## In₅N₂PSb₂ (#44)
MACE-MPA-0 (machine-learned potential) results
polycrystalline transverse sound velocity: 1.838 km/s
Debye temperature from elastic wave velocities: 211.8 K